Simulation summary

Ca4SbNSe (space group Cmcm)
functional: r2SCAN+rVV10
effective hole mass along the crystallographic c axis: 0.26 m₀
hole effective mass along the a axis: 0.66 m₀
m*_h,b: 0.73 m₀